Simulation summary

We ran r2SCAN+rVV10 on Na$_{2}$TlAg$_{3}$Cl$_{6}$ [C2/m] and found that its electric field gradient V$_{zz}$ at Na is 0.122 ×10²¹ V/m², its η of the EFG at Na is 0.77, its magnitude of e²qQ/h at the Na site is 0.308 MHz, its highest NQR transition frequency for Na is 0.169 MHz, its electric field gradient V$_{zz}$ at Tl is 3.58 ×10²¹ V/m² and its η of the EFG at Tl is 0.53.

We ran r2SCAN on KBe$_{2}$B$_{2}$O$_{4}$(BO$_{3}$) [Pmn2$_{1}$] and found that its average QTAIM atomic volume of K is 20.6 Å^3, its average QTAIM atomic volume of Be is 1.4 Å^3, its average QTAIM atomic volume of B is 1.7 Å^3 and its average QTAIM atomic volume of O is 16.5 Å^3.

When TaFeRhPt [Pmmm] is calculated with r2SCAN, the volume-normalised absorption cross-section of a small spherical particle in water over 400–700 nm is 7.5 μm²/μm³ and the volume-normalised absorption cross-section of a small spherical particle in water over 700–1350 nm is 2.5 μm²/μm³.

When Tl$_{2}$CeAs$_{2}$O$_{6}$ [C2/m] is calculated with r2SCAN+rVV10, the theoretical lowest direct energy gap with spin–orbit effects is 0.81 eV.

We ran r2SCAN on ScZr$_{3}$N [P2$_{1}$/c] and found that its formation energy from the elements is -0.78 eV per atom.

We ran r2SCAN on SrPd(IO$_{3}$)$_{4}$ [P1] and found that its electric field gradient V$_{zz}$ at Sr is 6.06 ×10²¹ V/m², its η of the EFG at Sr is 0.70, its magnitude of e²qQ/h at the Sr site is 44.7 MHz and its highest NQR transition frequency for Sr is 7.14 MHz.

We ran r2SCAN on CuZnGa3 [P-1] and found that its formation energy from the elements is -0.02 eV per atom.

When CrPd6Au [P4/mmm] is calculated with r2SCAN, the Cr 3d PDOS at E$_{F}$ (states/eV/Cr atom) is 1.30, the Pd 4d PDOS at E$_{F}$ (states/eV/Pd atom) is 1.28 and the Au 5d PDOS at E$_{F}$ (states/eV/Au atom) is 0.28.

We ran r2SCAN on Ca2Ag3Ge [Fmmm] and found that its unscreened Drude plasma frequency ħω_p is 3.64 eV, its smallest principal Drude plasma energy ħω_p is 3.46 eV, its lowest plasmon excitation energy is 8.60 eV, its plasmonic quality factor −ε$_{1}$/ε$_{2}$ at 633 nm is 0.71, its opaque-surface solar absorptance α$_{sol}$ is 37 % and its T$_{vis}$ of a 10 nm film is 38 %.

When NpSnCl5 [P21/m] is calculated with r2SCAN+rVV10, the absolute value of the spin moment μ$_{S}$ at the Np site (SOC included) is 3.49 Bohr magnetons.

We ran r2SCAN on ZrNb4Ir5 [P4/mmm] and found that its bulk elastic modulus is 259 GPa.

When TiAgAl [Imma] is calculated with r2SCAN, the imaginary part of the interband dielectric function at 3 eV is 9.4 and the imaginary part of the interband dielectric function at 5 eV is 13.